Computed values

ruthenium aluminide (Pm-3m, No. 221), free-standing 0.78 nm thick (111) film, 9-atomic-layer slab, Al termination on both surfaces, ordered Cl overlayer adsorbed on the upper one at a coverage of 6.5 atoms/nm² by RPBE on rescaled r²SCAN geometries (remark: not checked against measurements) -> energy of adsorption per chlorine atom from 1/2 Cl2, negative when bound, neglecting zero-point vibrations -2.20 eV
scandium trialuminide (Pm-3m, No. 221), free-standing 0.72 nm thick (110) film, 5-atomic-layer slab, Al termination on both surfaces, ordered Cl overlayer adsorbed on the upper one at a coverage of 4.2 atoms/nm² by RPBE on rescaled r²SCAN geometries (remark: not checked against measurements) -> energy of adsorption per chlorine atom from 1/2 Cl2, negative when bound, neglecting zero-point vibrations -2.45 eV
nickel monosilicide (Pnma, No. 62), free-standing 0.77 nm thick (100) film, 12 atomic layers thick, terminated on each side by Si 0.87 Å above the next Ni plane before relaxation, ordered top-side Cl adsorption at 5.4×10¹⁴ atoms/cm² by PBEsol on rescaled r²SCAN geometries (remark: not checked against measurements) -> energy of adsorption per chlorine atom from 1/2 Cl2, negative when bound, neglecting zero-point vibrations -2.22 eV
iridium (Fm-3m, No. 225), free-standing 0.68 nm thick (110) film, slab of 5 atomic layers, ordered Cl adlayer (9.5 atoms/nm²) on the top surface by DFT (r2SCAN) (remark: not checked against measurements; magnetic here, unlike the bulk, perhaps spuriously; the adsorbed atoms are so close that they probably repel and overlap) -> energy of adsorption per chlorine atom from 1/2 Cl2, negative when bound, neglecting zero-point vibrations -1.59 eV
niobium arsenide (I41md, No. 109), free-standing 0.59 nm thick (001) film, 4 atomic layers thick, inequivalent surfaces, Nb-terminated top covered by an ordered chlorine overlayer at 8.3 atoms nm⁻² by DFT (r2SCAN) (remark: not checked against measurements; for the clean film: magnetic here, unlike the bulk, perhaps spuriously) -> energy of adsorption per chlorine atom from 1/2 Cl2, negative when bound, neglecting zero-point vibrations -3.35 eV
copper (Fm-3m, No. 225), free-standing 0.72 nm thick (100) film, slab of 4 atomic layers, ordered Cl adlayer (7.8 atoms/nm²) on the top surface by DFT (r2SCAN) (remark: not checked against measurements) -> energy of adsorption per chlorine atom from 1/2 Cl2, negative when bound, neglecting zero-point vibrations -2.26 eV
IrAl (Pm-3m, No. 221), free-standing 0.64 nm thick (110) film, slab of 3 atomic layers, ordered Cl adlayer (7.9 atoms/nm²) on the top surface by DFT (r2SCAN) (remark: not checked against measurements; the adsorbed atoms are so close that they probably repel and overlap) -> energy of adsorption per chlorine atom from 1/2 Cl2, negative when bound, neglecting zero-point vibrations -1.77 eV
tungsten disilicide (I4/mmm, No. 139), free-standing 0.68 nm thick (110) film, slab of 3 atomic layers, ordered Cl adlayer (5.6 atoms/nm²) on the top surface by PBEsol on rescaled r²SCAN geometries (remark: not checked against measurements) -> energy of adsorption per chlorine atom from 1/2 Cl2, negative when bound, neglecting zero-point vibrations -2.11 eV
nickel monoaluminide (Pm-3m, No. 221), free-standing 1.21 nm thick (110) film, slab of 6 atomic layers, ordered Cl adlayer (8.6 atoms/nm²) on the top surface by PBEsol on rescaled r²SCAN geometries (remark: not checked against measurements; the adsorbed atoms are so close that they probably repel and overlap) -> energy of adsorption per chlorine atom from 1/2 Cl2, negative when bound, neglecting zero-point vibrations -1.73 eV
TiSi2 (Fddd), free-standing 0.64 nm thick (001) film, with a the shortest axis and c the longest, 3 atomic layers, with 5.1 Cl atoms/nm² adsorbed in an ordered layer on the top face by RPBE on rescaled r²SCAN geometries (remark: not checked against measurements) -> energy of adsorption per chlorine atom from 1/2 Cl2, negative when bound, neglecting zero-point vibrations -2.30 eV